formula  symmetry  system  functional  remark  result
reaction SiH2Cl2* → SiH2Cl* + Cl* on Si-terminated CoSi2(111) precovered with 6.3 CH2CHCH2 per nm²  -  surface cell area 1.12 nm²  harmonic transition-state theory on RPBE//rev-vdW-DF2  the surface itself rearranges; the layer rearranges into a higher form than its reference, and a lower one may exist; the search may have missed a lower arrangement of the layer; only an estimate, as no saddle converged; the reactant is unbound in this method, so this means little  log10 of the forward rate constant in s⁻¹ at 200 °C -80.7; log10 of the forward rate constant in s⁻¹ at 300 °C -64.8; log10 of the forward rate constant in s⁻¹ at 400 °C -53.6
Si  No. 227  uniaxial tension along [100] superimposed on a constant hydrostatic pressure of 4 GPa, other stress components relaxed, stress and strain relative to the hydrostatic state  DFT-r2SCAN  -  separation of the neighboring silicon atoms pulled apart most under tensile loading to 12.5% strain 2.384 Å; separation of the neighboring silicon atoms pulled apart most under tensile loading to 15% strain 2.399 Å; separation of the neighboring silicon atoms pulled apart most under tensile loading to 17.5% strain 2.415 Å; separation of the neighboring silicon atoms pulled apart most under tensile loading to 20% strain 2.432 Å; separation of the neighboring silicon atoms pulled apart most under tensile loading to 22.5% strain 2.449 Å; separation of the neighboring silicon atoms pulled apart most under tensile loading to 25% strain 2.460 Å
W(110) + (2×1)-O(3-fold hollow) at θ = 1/2  -  reaction HfCp(NMe2)3 → C11H22HfN3* + H* (by C-H scission, on the surface's metal atoms; HfCp(NMe2)3 = (cyclopentadienyl)tris(dimethylamido)hafnium), 1.13 nm² supercell  optB88-vdW//r2SCAN+rVV10  not checked against measurements  ΔEr for forming the adsorbed products from the non-interacting reactants -1.59 eV
native oxide of molybdenum, modeled as amorphous MoO₃ with 4.1 OH per nm²  -  reaction O-H* + Ru(acac)3 → O-Ru(acac)2* + Hacac (Ru(acac)3 = tris(acetylacetonato)ruthenium), 1.46 nm² supercell  rev-vdW-DF2//r2SCAN+rVV10  r2SCAN+rVV10 missed its lab check on barriers; from a constrained structure, not a true saddle; one patch of a glass that a learned potential made  transition-state level, with the zero of energy at the separated reactants -0.57 eV
rhodium (100) surface, bare before adsorption, with 3.5 × 10¹⁴ O atoms/cm² adsorbed  -  reaction O(g) → O(surface), 1.15 nm² surface cell  r2SCAN+rVV10  this method missed its lab check; its electronic state is in doubt  mean ΔE_rxn from zero up to this coverage -5.17 eV
F_i defect in amorphous In-Zn oxide, cation ratio In:Zn = 1:1  -  site where it relaxes to a fluoride ion in the -1 charge state, d(F–In) = 2.12 Å, d(F–Zn) = 2.27, 2.38 Å, EF = EC, μ_F = ½E(F₂)  HISS  a learned potential made the glass; not checked against measurements; one site in one model  E_f (q = -1) -3.51 eV
clean TiN(100)  -  surface Ti atom (bonded to 5 N, and to F of the adsorbate; 0.1 Å above the adsorbate-free surface's top heavy atom; one of 2 alike) beside reacted F2 (split into 2 × F (on Ti)), θ = 0.86 nm⁻²  RPBE ΔSCF on r2SCAN+rVV10 geometries  its lab check passed, but had no case like this; other products may be lower  ΔEB(Ti 2p3/2) relative to the substrate line 0.80 eV
diamond-cubic Ge  Fd-3m  S on Ge's site next to interstitial O, at the measured lattice, charge 0, atom: S with 3 Ge at 2.32 to 2.41 Å and 1 O at 2.91 Å, part of the defect  HSE06 ΔSCF on r2SCAN geometries  such values missed their lab check, which had only other elements; one k-point can split like atoms by about 0.3 eV  ΔEB(S 2p) relative to S_Ge (q = 0) -0.10 eV
polar orthorhombic (Pca21) Hf₀.₂₅Zr₀.₇₅O₂ with Ba on 6.25% of the cation sites and compensating vacancies on 3.12% of the O sites  -  zero external stress, one Zr₂₃Hf₇Ba₂O₆₂ SQS supercell, one domain, index 1 for the long axis and 3 for the polar axis, pointing along P relative to fluorite  DFT-PBEsol  not checked against measurements  e33 -1.59 C/m²; e31 -1.50 C/m²; e32 -2.07 C/m²; e15 -0.35 C/m²; e24 0.53 C/m²
HCN(ads) → CH(ads) + N(ads) on CoSi(100) with mixed Co/Si termination  -  -  harmonic transition-state theory on RPBE//rev-vdW-DF2  -  log10 of the forward rate constant in s⁻¹ at 200 °C -4.1; log10 of the forward rate constant in s⁻¹ at 300 °C -1.2; log10 of the forward rate constant in s⁻¹ at 400 °C 0.8; common logarithm of the rate constant of the back reaction in s⁻¹ per site, at 300 °C and unit coverages 2.3; log10 γ at 300 °C, γ = reaction probability per gas-surface collision -12.3
aqueous-phase scission of the germanium–silicon bond in GeH(GeH₃)₂-SiH₃ (a molecular model for SiGe) by the HF₂⁻ ion  -  adduct-free direct pathway, 1 M etchant, 3 added explicit waters  r2SCAN-D4/SMD//B3LYP-D4  this method missed its lab check; ωB97M-V's barriers for Ge and SiGe are far above those from measured etch rates  Δ‡G at 25 °C (greatest increase from the reactants or any preceding local minimum) 180.7 kJ/mol; log₁₀(k_TST/s⁻¹) per bond (25 °C, [etchant] = 1 M) -18.9
reaction InBr₂I⁺(g) → InBr₂(g) + I⁺(g)  -  -  ωB97M-V//ωB97X-D3(BJ)  not checked against measurements  dissociation energy at 0 K 3.16 eV
Co(CO)₃(NO)/Ir(111), clean surface  -  intact molecule, surface coverage 0.98 nm^-2  r2SCAN+rVV10 in VASP  this method missed its lab check; at best metastable, as a reacted form is lower in r2SCAN+rVV10  adsorption energy (negative if bound) -3.68 eV
bare RuAl(110)  -  surface Al atom (bonded to 6 Ru and 4 Al, and to Zr of the adsorbate; level with the adsorbate-free surface's top heavy atom) beside intact adsorbed Zr(NMe2)4, coverage 1.00 per nm²  r2SCAN on r2SCAN+rVV10 geometries  -  net Bader charge of the aluminum atom in the ground state 1.67 e; Bader charge of Al with the core hole (hole charge included) 0.19 e
amorphous SiO₂ film surface with an areal OH density of 4.1/nm²  -  reaction O-H* + AlMe2(OiPr) → O-AlMe(OiPr)* + CH4 (AlMe2(OiPr) = isopropoxodimethylaluminium) at a full inhibitor layer of bis(dimethylamino)dimethylsilane (bound by SiMe2(NMe2)2 + H* → SiC4H12N* + C2H7N; 2.1 per nm²), less one molecule per cell,, 1.45 nm² supercell, gas pressure 10 Pa  transition-state theory on ωB97M-V//r2SCAN+rVV10  not checked against measurements; one patch of a glass that a learned potential made; the reference layer relaxed to a lower form; the slab has a lower form; with estimated vibrations  common logarithm of the net per-site reaction rate in s⁻¹ at 150 °C, competition from other reactions ignored -3.4; common logarithm of the net per-site reaction rate in s⁻¹ at 250 °C, competition from other reactions ignored -1.1; common logarithm of the net per-site reaction rate in s⁻¹ at 350 °C, competition from other reactions ignored -1.4
decomposition SiClI₂* → SiClI* + I* over Si-terminated PtSi(011), indexed with b < a < c  -  -  harmonic transition-state theory on rev-vdW-DF2  this method missed its lab check on barriers; further bonds break past the saddle  common logarithm of the rate constant of the back reaction in s⁻¹ per site, at 300 °C and unit coverages 11.1
zinc blende AlN with Lu on 16.7% of the cation sites  -  stress-free, one quasi-random Al40Lu8N48 cell  DFT (LDA)  not checked against measurements  E − Ewz 71.7 meV per formula unit
amorphous SiO_x (x = 1.5) in a supercell of composition Si₄₄O₆₆  -  reaction Si-Si + H2O → Si-OH + H-Si of one molecule with one Si-Si bond, scission of a representative 2.33 Å Si–Si bond, attacked end attached to 3 O and 1 Si, leaving end to 1 O and 3 Si at 104°, 108° and 114° relative to the scissile bond  transition-state theory on r2SCAN+rVV10  not checked against measurements; the glass is a bond-switching model; other bonds change too; may be several orders of magnitude too high; the highest of 2 saddles; no tunnelling or back reaction  base-10 logarithm of the unimolecular rate constant in s⁻¹ for reaction of the pre-reactive complex at 25 °C -26.2; log10 of the reaction rate per bond in s⁻¹ at 25 °C, in equilibrium with the gas at 1 bar -27.0
ScHI₂(ads) → ScI₂(ads) + H(ads) on Al₃Sc(111) with mixed Al/Sc termination  -  -  r2SCAN+rVV10//rev-vdW-DF2  this method puts whole depositions too far uphill  ΔE of reaction with adsorbates at infinite separation -0.11 eV
gaseous TiCl3(OH)  -  name: trichloro(hydroxo)titanium  ωB97X-D3(BJ)  -  zero point energy (ZPE) 0.459 eV; lowest vibrational frequency in the harmonic approximation 102 cm^-1; maximum harmonic vibrational wavenumber 3930 cm^-1
Cl substituting for Al at the RuAl(110)/Si-terminated 3C-SiC(111) coincidence interface  -  solute coverage 1 atom per 1.64 nm², 13:20 coincidence cell, 16.1° rotation, SiC strained 0.8% and -1.3%  DFT-r2SCAN  this method missed its lab check; an idealized interface, with no sites tried inside the SiC; the host has moments that may be an artifact  ΔW_sep per solute atom (Rice-Wang), solute on the RuAl fracture surface, negative for embrittlement -1.27 eV; ΔW_sep (solute on the RuAl fracture surface) -0.12 J/m^2
neutral Sb atom interacting with a neutral Os atom in vacuum  -  lowest electronic state found, relative to the separated-atom limit  scalar-relativistic r2SCAN  not checked against measurements; lacks spin-orbit coupling, which matters here  interaction energy at a separation of 1.1 Å 195.7 eV; interaction energy at a separation of 1.2 Å 126.7 eV; interaction energy at a separation of 1.3 Å 82.43 eV; interaction energy at a separation of 1.4 Å 52.86 eV; interaction energy at a separation of 1.5 Å 33.71 eV; interaction energy at a separation of 1.6 Å 20.56 eV
cubic AlP  -  point defect B_P, q = -2, no scattering by free electrons or holes  HSE06 (partly with r2SCAN force constants) + T-matrix and Boltzmann transport  the same calculation in r2SCAN missed its lab check on dopants that give free carriers; the defect's scattering is probably a little low  critical defect concentration for a 10% drop in κL at 300 K 3.1e+19 cm^-3; critical defect concentration for a 50% drop in κL at 300 K 5.5e+20 cm^-3
O-vacancy defect near the interface of an amorphous Al₂O₃ film on amorphous In₃GaZn₂O₈  -  2.3 Å from interface 1 in a-In₃GaZn₂O₈, coordinated by 2 Ga and 1 Zn  HISS  one site in one model; one charge is only metastable; the glass itself may hold the carrier; includes a wider rearrangement of the stack; not converged with the cell's size; a lower structure may be missing; the same calculation in HSE06 missed its lab check  E(+2/+1) − EV, with EV of amorphous In₃GaZn₂O₈ 4.03 eV; E(+2/0) − EV, with EV of amorphous In₃GaZn₂O₈ 3.36 eV
S substituting for Si at the (101) twin boundary in MnP-type NiSi  -  most stable site, one solute atom per 1.01 nm²  DFT-r2SCAN  -  minimum S-Ni distance from the solute 2.17 Å; minimum S-Si distance from the solute 2.75 Å; QTAIM charge of the S solute -0.66 e; site volume of the S solute from Voronoi tessellation 12.0 Å³
gaseous CMe4  -  name: neopentane  CCSD(T)//ωB97X-D3(BJ)  -  vertical ionization potential 11.41 eV; adiabatic IE 10.12 eV
In-Ga-O in the amorphous phase (In:Ga at. ratio 1:5)  -  Ga atom (bonded to 5 O; to 6 O without the defect; 2.17 Å from the defect) at an O vacancy (charge +2; the missing O was bonded to 3 Ga; nearest metals Ga at 1.7 Å, Ga at 2.1 Å, Ga at 2.2 Å, Ga at 2.4 Å and Ga at 3.2 Å)  HSE06 on r2SCAN geometries  such values missed their lab check; a learned potential made the glass  ⁷¹Ga QCC (C_Q) 22.7 MHz
N on O's site in amorphous In-Ga-Zn oxide (In:Ga:Zn = 2:1:3)  -  at an O site originally bonded to In at 2.05 Å, Zn at 2.16 Å, In at 2.28 Å, In at 2.29 Å  DD-PBE0  a learned potential made the glass; not checked against measurements, and a related check on crystals missed; a single hole may be bound too weakly; one site in one model  effective correlation energy U -0.29 eV
gas-phase reaction Al(N(CH3)2)(C2H5)2 → Al(N(CH3)2)(C2H5) + C2H5  -  -  PBE0-D3(BJ)  not checked against measurements  enthalpy change for the reaction at 298 K 303.9 kJ/mol; reaction entropy change, ΔSr, at 298 K and 1 bar 182 J/(mol K)
polar Pca2₁ orthorhombic ZrO₂  -  stress-free, uniform polarization reversal with the polar and spacer layers swapping roles  DFT-r2SCAN  not checked against measurements; another path to the same state is lower  transition-state energy for polarization switching, relative to the initial polar state 79.2 meV per formula unit
F-43m GaAs containing 6.9×10²⁰ cm⁻³ of S_As defects (3.12% of As sites)  -  non-SOC calculation, ordered array of neutral impurities, host at its undoped r2SCAN lattice constants  LAK on r2SCAN geometries  not checked against measurements  Fermi level position above the conduction band edge of the undoped host in the rigid-band approximation (RBA) at the same electron count 0.593 eV; electronic density of states at EF from the undoped band structure, rigidly filled with the same number of conduction electrons 4.2e+21 per eV per cm³
wurtzite-structure Al₀.₆₇Sc₀.₃₃N with 8.33% of its cation sites occupied by Y  -  (0001) film, +2% biaxial strain, one Al₂₈Sc₁₆Y₄N₄₈ SQS  r2SCAN+rVV10  -  average Born effective charge of Al perpendicular to the c axis 2.68 e; mean Z*∥(Al), parallel to c 2.81 e; average Born effective charge of Sc perpendicular to the c axis 2.99 e; mean Z*∥(Sc), parallel to c 3.35 e; average Born effective charge of Y perpendicular to the c axis 3.17 e; mean Z*∥(Y), parallel to c 3.44 e